Simulation summary

Cu6ZnO8 (Fm-3m) by PBEsol+DMFT -> largest local d moment surviving at long times in the paramagnet 0.382 μ_B, maximum instantaneous local moment of a d shell 0.881 μ_B, m*/m_band 2.899
Y3Pd3Si2Ge (P-62m) by PBEsol+DMFT -> largest local d moment surviving at long times in the paramagnet 0.031 μ_B, maximum instantaneous local moment of a d shell 0.781 μ_B, m*/m_band 1.017
CoPt3 (P-6m2), Fe_Co, site fraction 1/9 by PBEsol+DMFT -> largest local d moment surviving at long times in the paramagnet 2.915 μ_B, maximum instantaneous local moment of a d shell 3.060 μ_B
Ruddlesden-Popper Sr3Fe2O6 (I4/mmm), (101) slab, 7.5 Å thick layer by PBEsol+DMFT (remark: not the ground state) -> largest local d moment surviving at long times in the paramagnet 4.692 μ_B, maximum instantaneous local moment of a d shell 4.721 μ_B
manganese dioxide (Fd-3m), neutral Va_Mn, calculated in a cell of 24 atoms by PBEsol+DMFT (remark: not the ground state) -> largest local d moment surviving at long times in the paramagnet 2.920 μ_B, maximum instantaneous local moment of a d shell 3.142 μ_B
La4MoSeS2Te8 (Cm) by PBEsol+DMFT -> largest local d moment surviving at long times in the paramagnet 1.128 μ_B, maximum instantaneous local moment of a d shell 2.084 μ_B
MnCo2Ge (Fm-3m) by PBEsol+DMFT -> largest local d moment surviving at long times in the paramagnet 3.400 μ_B, maximum instantaneous local moment of a d shell 3.580 μ_B
Al6C3N2 (R-3m), Cu_Al (next to 3 C), 4.17% Cu doping by PBEsol+DMFT -> largest local d moment surviving at long times in the paramagnet 0.028 μ_B, maximum instantaneous local moment of a d shell 0.568 μ_B
TiNi4Cu (F-43m), neutral Cu vacancy, 24-atom cell by PBEsol+DMFT -> largest local d moment surviving at long times in the paramagnet 0.099 μ_B, maximum instantaneous local moment of a d shell 1.629 μ_B
SrMnGe (P4/nmm), (100) slab, 6.0 Å thick layer by PBEsol+DMFT -> largest local d moment surviving at long times in the paramagnet 2.686 μ_B, maximum instantaneous local moment of a d shell 3.049 μ_B
WMoS4 (Cmm2), two-dimensional crystal, N = 4 layers by PBEsol+DMFT -> largest local d moment surviving at long times in the paramagnet 0.028 μ_B, maximum instantaneous local moment of a d shell 1.720 μ_B
Nb4SiC2P (P-6m2), Sn substituting for Si, 1 in 4 by PBEsol+DMFT -> largest local d moment surviving at long times in the paramagnet 0.094 μ_B, maximum instantaneous local moment of a d shell 1.694 μ_B
Zr6CuGe2 (P-62m) by PBEsol+DMFT -> largest local d moment surviving at long times in the paramagnet 0.011 μ_B, maximum instantaneous local moment of a d shell 0.526 μ_B, m*/m_band 1.001
PtCo3Rh2Al6 (Amm2) by PBEsol+DMFT -> largest local d moment surviving at long times in the paramagnet 0.415 μ_B, maximum instantaneous local moment of a d shell 1.388 μ_B, m*/m_band 1.581
iron monoaluminide (Imma) by PBEsol+DMFT -> largest local d moment surviving at long times in the paramagnet 1.188 μ_B, maximum instantaneous local moment of a d shell 2.005 μ_B, m*/m_band 3.188
ZrTaS2Te2 (P3m1), Nb_Ta, site fraction 1/4 by PBEsol+DMFT -> largest local d moment surviving at long times in the paramagnet 0.477 μ_B, maximum instantaneous local moment of a d shell 1.802 μ_B
CuAu-I-type PtMn by PBEsol+DMFT -> largest local d moment surviving at long times in the paramagnet 3.760 μ_B, maximum instantaneous local moment of a d shell 3.891 μ_B
MnCoZn2 (P4mm), neutral Zn_Mn, calculated in a cell of 32 atoms by PBEsol+DMFT -> largest local d moment surviving at long times in the paramagnet 3.044 μ_B, maximum instantaneous local moment of a d shell 3.312 μ_B
distrontium cuprate (Immm) by PBEsol+DMFT -> largest local d moment surviving at long times in the paramagnet 0.136 μ_B, maximum instantaneous local moment of a d shell 0.760 μ_B
Cr4SnSe8 (R-3m) by PBEsol+DMFT -> largest local d moment surviving at long times in the paramagnet 3.163 μ_B, maximum instantaneous local moment of a d shell 3.409 μ_B
Fe6PtNi2 (C2/m), (100) slab, 10.5 Å thick layer by PBEsol+DMFT -> largest local d moment surviving at long times in the paramagnet 2.795 μ_B, maximum instantaneous local moment of a d shell 2.916 μ_B
Ba2TiRuO6 (P4/mmm) by PBEsol+DMFT -> largest local d moment surviving at long times in the paramagnet 0.928 μ_B, maximum instantaneous local moment of a d shell 1.754 μ_B
NbCo4Al (F-43m), Ta_Nb, site fraction 1/4 by PBEsol+DMFT -> largest local d moment surviving at long times in the paramagnet 0.238 μ_B, maximum instantaneous local moment of a d shell 1.742 μ_B
TaMoS3Se (P3m1) by PBEsol+DMFT -> largest local d moment surviving at long times in the paramagnet 0.036 μ_B, maximum instantaneous local moment of a d shell 1.750 μ_B
Fe2Co3Pt (P-3m1) by PBEsol+DMFT -> largest local d moment surviving at long times in the paramagnet 2.548 μ_B, maximum instantaneous local moment of a d shell 2.778 μ_B
SrCoGe2 (R-3m) by PBEsol+DMFT -> largest local d moment surviving at long times in the paramagnet 0.340 μ_B, maximum instantaneous local moment of a d shell 1.385 μ_B
Zr3Co8Ni (Cm), neutral Zr-on-Co antisite (site 1 of 4), 36-atom cell by PBEsol+DMFT -> largest local d moment surviving at long times in the paramagnet 0.432 μ_B, maximum instantaneous local moment of a d shell 1.505 μ_B
Hf3Zr3CoSb2 (P-62m) by PBEsol+DMFT -> largest local d moment surviving at long times in the paramagnet 0.123 μ_B, maximum instantaneous local moment of a d shell 1.444 μ_B
CrMn3S6 (R-3) by PBEsol+DMFT -> largest local d moment surviving at long times in the paramagnet 4.113 μ_B, maximum instantaneous local moment of a d shell 4.212 μ_B
Co2NiCu2 (I4mm), (110) slab, 3.5 Å thick layer by PBEsol+DMFT -> largest local d moment surviving at long times in the paramagnet 1.584 μ_B, maximum instantaneous local moment of a d shell 1.830 μ_B, m*/m_band 4.772
A-site-ordered spinel CuGaCr4S8, neutral Cr_i, calculated in a cell of 28 atoms by PBEsol+DMFT (remark: not the ground state) -> largest local d moment surviving at long times in the paramagnet 4.255 μ_B, maximum instantaneous local moment of a d shell 4.348 μ_B
Hf3VS8 (P2/m) by PBEsol+DMFT -> largest local d moment surviving at long times in the paramagnet 1.044 μ_B, maximum instantaneous local moment of a d shell 1.906 μ_B